Computed values

| formula | space group | theory | result | experimental value |
|---|---|---|---|---|
| GaAl5N5Sb | P3m1, No. 156 | vdW-DF | electronic density of states near the Fermi level (within about 0.4 eV) 0.094 states/eV per atom | - |
| CaAlF6 | Fm-3m, No. 225 | r²SCAN | calculated electronic band gap 0.0 eV | - |
| HfS2 (hafnium(IV) sulfide) | Pnma, No. 62 | HSE | ρ_calc 7.695 g/cm^3; mean NN distance 2.621 Å; unit-cell parameter a 6.746 Å; lattice constant b 3.838 Å; c 8.088 Å; d_avg (S site to first-shell neighbours) 2.636 Å | HfS2 (hexagonal, P-3m1): density 6.03 g/cm³ (theoretical density) |
| Sc3Sn3Si2 | P-62m, No. 189 | r²SCAN | atomic volume 21 Å³/atom | - |